First-principles data

antipolar orthorhombic (Pbca) ZrO2 with Ba on 3.12% of the cation sites and compensating vacancies on 1.56% of the O sites, clamped to the polar phase's (111) plane at -3% biaxial strain, in its own lowest orientation, one quasi-random Zr31BaO63 cell by DFT (PBEsol) (remark: not checked against measurements) -> shortest edge of the pseudocubic cell 4.984 Å, middle edge of the pseudocubic cell 5.059 Å, longest edge of the pseudocubic cell 5.208 Å
gas-phase dissociative electron attachment e⁻ + Mg(NH2)(OtBu) → Mg(OtBu)⁻ + NH2 by PBE0-D3(BJ)//ωB97X-D3(BJ) (remark: not checked against measurements) -> thermochemical threshold energy at 0 K 2.12 eV
monoclinic ZrO2 [P21/c], N on O's site next to interstitial H, charge +2, on the O site with 3 Zr at 2.05 to 2.16 Å, atom: O with 1 N at 1.48 Å and 3 Zr at 2.23 to 2.28 Å, 1.5 Å from the defect by PBEsol ΔSCF on r2SCAN geometries (remark: such values missed their lab check) -> core-level O 1s binding-energy shift (relative to the same site in the perfect crystal) 2.78 eV, core-level O 1s binding-energy shift (relative to the mean over O's sites in the perfect crystal) 2.56 eV
bare C54-phase TiSi2(001), HfCl4 adsorbed on a full inhibitor layer of butanethiol (bound by BuSH → C4H9S* + H*; 5.1 per nm²), A = 1.57 nm², P = 10 Pa by transition-state theory on rev-vdW-DF2//r2SCAN+rVV10 (remark: not checked against measurements; the slab has a lower form; with estimated vibrations) -> log10 of the equilibrium fractional coverage by the intact molecule, ignoring reactions (250 °C) -10.0
gas-phase reaction ZnH(OH) → Zn + H2O by PBE0-D3(BJ) -> magnitude of the transition state's imaginary frequency 1138 cm-1, Zn-H distance in the transition state (breaking bond) 1.602 Å, Zn-O distance in the transition state (breaking bond) 1.930 Å, O-H distance in the transition state (forming bond) 1.685 Å
5-atom Sn cluster on H-passivated Si(111) with one H per surface Si atom, not reacted with the substrate by rev-vdW-DF2 (remark: the same calculation in r2SCAN+rVV10 missed its lab check; rests on an intact structure that is metastable against reacting with the surface) -> energy of the heaped or upright form less the flat-lying form -0.97 eV
2H-MoS2 [P63/mmc], Cl on S's site next to interstitial H, 2H polytype, at the measured lattice, charge 0, Cs symmetry, local vibrational mode: the 3rd highest of 5, a bend or wag of H across its bonds to Mo and Cl by DFT (r2SCAN) -> harmonic wavenumber 647 cm-1, harmonic wavenumber (D in place of the defect's H) 497 cm-1
gas-phase ion-pair formation e⁻ + GaMe(nPr) → GaMe⁺ + nPr⁻ + e⁻ by ωB97M-V//ωB97X-D3(BJ) (remark: not checked against measurements) -> thermochemical threshold energy at 0 K 9.06 eV
rhenium at the sigma-3 (110) CSL twist boundary of body-centred cubic Mo, solute coverage of one atom per 0.84 nm² by RPBE (remark: the same calculation in r2SCAN missed its lab check) -> segregation energy from a substitutional site in bulk Mo (negative if bound) (most stable site) -0.15 eV
H3O⁺-promoted hydrolysis of the Si–N bond of the Si3N4 model cluster Si(NHSiH3)2(OH)-NHSiH3 in water, 3 additional explicit water molecules, 1 M etchant, associative mechanism by r2SCAN-D4/SMD//B3LYP-D4 (remark: this method missed its lab check) -> Gibbs energy of the reactant complex relative to the separated reactants (25 °C) 20.5 kJ/mol, Gibbs energy of the first transition state relative to the separated reactants (Si-O forms, 25 °C) 52.3 kJ/mol, Gibbs energy of the intermediate relative to the separated reactants (adduct, 25 °C) 36.5 kJ/mol, Gibbs energy of the second transition state relative to the separated reactants (Si-N breaks, 25 °C) 39.3 kJ/mol, Gibbs energy of the product complex relative to the separated reactants (25 °C) -30.7 kJ/mol
reaction NiCp(NO)* → Ni(NO)* + (Cp)* on Ni-terminated δ-Ni2Si(100) (axes b < a < c) by harmonic transition-state theory on r2SCAN+rVV10//rev-vdW-DF2 (remark: the same calculation in rev-vdW-DF2 missed its lab check on barriers) -> log10 of the forward rate constant in s⁻¹ (200 °C) 0.5, log10 of the forward rate constant in s⁻¹ (300 °C) 2.7, log10 of the forward rate constant in s⁻¹ (400 °C) 4.3, log10 of the backward rate constant in s⁻¹ (300 °C, per site at unit coverages) 3.9, log10 of the reaction probability per collision from the gas (300 °C) 0.0
fcc gold, substitutional vanadium by DFT (PBEsol) (remark: this method missed its lab check) -> isotropic principal value of the elastic dipole (positive if it expands the crystal) -2.3 eV
bridged organosilica glass (SiCOH) with 25% CH2 and 75% O bridges (simulated as Si32C16O48H32), reaction Si-C + H2O → Si-OH + H-C of one molecule with one Si-C bond, transition state for one representative 1.87 Å Si–C bond, attacked Si coordinated by 2 O and 2 C, leaving C by 2 H and 2 Si at 108°, 108° and 120° to that bond by r2SCAN+rVV10 (remark: the glass is a bond-switching model) -> imaginary wavenumber with the rest of the glass held still 920 cm-1, distance from the attacked Si to the leaving C 2.23 Å, distance from the attacked Si to the molecule's O 1.96 Å, distance from the molecule's O to the transferred H 1.28 Å, distance from the leaving C to the transferred H 1.30 Å
clean (111) surface of copper, H2O adsorbed on a full inhibitor layer of methanesulfonic acid (bound by MeSO3H → CH3SO3* + ½ H2; 5.4 per nm²), 1.48 nm² periodic slab model by rev-vdW-DF2//r2SCAN+rVV10 (remark: r2SCAN+rVV10 missed its lab check on layers' densities and losses; includes a rearrangement of the surface) -> molecular adsorption energy (negative if bound) -0.32 eV
the reaction CH3C(CH2)O* → CH3C(CH)O* + H* on Ru(0001) by r2SCAN+rVV10//rev-vdW-DF2 (remark: the same calculation in rev-vdW-DF2 missed its lab check) -> activation barrier from the adsorbed reactant 0.33 eV
gaseous Ru(CO)4(OH2) by ωB97M-V//PBE0-D3(BJ) -> ground-state spin multiplicity 1